DFT results

formula & symmetry & system & method & remark & result \\
\hline
ordered Ge₀.₈₇₅Si₀.₁₂₅ & #156 & +2% biaxial strain parallel to (0001) & DFT-r2SCAN & doubtful: so small a gap may close between the k-points & computed band gap 0.02 eV \\
BiIn₅Sb₄ & #44 & -1.5% biaxial strain parallel to (001) & PET-OMat-S (machine-learned potential) & - & atomic volume 36.8 A^3/atom \\
ordered Ga₀.₅Al₀.₅N & #156 & - & DFT-PBE & doubtful: it includes the strain energy of another functional's geometry & E − E(Pm ordering) 4.852 meV atom⁻¹ \\
BiCa₆N₂Si & #225 & - & SCAN & - & computed band gap 0.00 eV \\
Al2CS & P3m1 & -2.4% biaxial strain in the (11-20) plane & DFT-PBEsol & - & ΔE vs. the undeformed cell 12.53 meV atom⁻¹; mean biaxial stress (tension positive) -5.323 GPa \\
InSe & - & sheet, +2.4% uniaxial strain in its plane, at right angles to a shortest lattice vector, other dimensions held & PBE0@PBE & - & computed band gap 2.53 eV \\
LiO₂Sb & #51 & +3% biaxial strain parallel to (001) & DFT (LDA) & doubtful: it relaxed to a cell whose proportions differ from the given one's by over 8% & atomic volume 13.1 A^3/atom \\
Ga7AlN8 & P3m1 & +1% biaxial strain in the (0001) plane & DFT-PBEsol & - & relative change in the (0001) interplanar spacing -0.483 % \\